DFT results

TlNaSn2I6 [P4/mmm, #123] by GGA-PBEsol => density 4.489 g/cm³, mean distance to the nearest neighbour 3.287 Å, lattice constant a 6.092 Å, lattice constant c 12.22 Å, mean distance from the Sn site to its 6 nearest neighbours 3.052 Å
Li2Zn2NP [R3m, #160] by GGA-PBEsol => density 4.235 g/cm³, mean distance to the nearest neighbour 2.173 Å, lattice constant a 3.772 Å, lattice constant c 18.10 Å, mean distance from the Zn site to its first shell of neighbours 2.411 Å
Sc2O3 [R3m, #160] by r2SCAN meta-GGA => density 3.740 g/cm³, mean distance to the nearest neighbour 2.051 Å, lattice constant a 3.397 Å, lattice constant c 18.38 Å, shortest distance from Sc to another atom 1.970 Å [observed: Sc2O3 (D5_3, Ia-3): density 3.89 g/cm³]
ScGaAlN3 [Imm2] by GGA-PBE => density 5.096 g/cm³, mean distance to the nearest neighbour 2.085 Å, lattice constant a 3.026 Å, lattice constant b 4.379 Å, lattice constant c 9.035 Å, mean distance from the Sc site to its 6 nearest neighbours 2.198 Å
InGa [Pm-3m] by GGA-PBEsol => density 6.973 g/cm³, mean distance to the nearest neighbour 3.056 Å, lattice constant a 3.529 Å, shortest distance from Ga to another atom 3.056 Å
LaScO3 [P3m1] by GGA-PBE => density 5.431 g/cm³, mean distance to the nearest neighbour 2.197 Å, lattice constant a 3.711 Å, lattice constant c 5.945 Å, mean distance from the La site to its 7 nearest neighbours 2.481 Å [observed: LaScO3 (perovskite, Pnma): density 5.786 g/cm³ (from unit-cell volume)]
Al4PSb3 [Pmm2, #25] by r2SCAN meta-GGA => density 3.877 g/cm³, mean distance to the nearest neighbour 2.531 Å, lattice constant a 4.243 Å, lattice constant b 8.507 Å, lattice constant c 5.983 Å, mean distance from the Al site to its 4 nearest neighbours 2.602 Å
Hf3Se4Te2 [P3m1, #156] by rVV10 => density 7.396 g/cm³, mean distance to the nearest neighbour 2.752 Å, lattice constant a 3.859 Å, lattice constant c 19.26 Å, mean distance from the Hf site to its 6 nearest neighbours 2.777 Å
TaVSe5 [I4mm, #107], under 8 GPa by GGA-PBEsol => density 6.761 g/cm³, mean distance to the nearest neighbour 2.331 Å, shortest distance from Ta to its first shell of neighbours 2.406 Å, longest distance from Ta to its first shell of neighbours 2.538 Å, change in volume -39.11 %
BaSrZr2O6 [Cmmm] by GGA-PBEsol => density 5.868 g/cm³, mean distance to the nearest neighbour 2.213 Å, lattice constant a 8.227 Å, lattice constant b 8.277 Å, lattice constant c 4.184 Å, shortest distance from Zr to another atom 2.080 Å
Ta2As3 [Pnma, #62] by GGA-PBEsol => density 11.10 g/cm³, mean distance to the nearest neighbour 2.610 Å, lattice constant a 9.997 Å, lattice constant b 3.454 Å, lattice constant c 10.17 Å, mean distance from the As site to its first shell of neighbours 2.651 Å
HfZr2SiO8 [P-4m2, #115] by GGA-PBE => density 6.537 g/cm³, mean distance to the nearest neighbour 1.989 Å, lattice constant a 3.499 Å, lattice constant c 10.73 Å, mean distance from the Si site to its 8 nearest neighbours 2.170 Å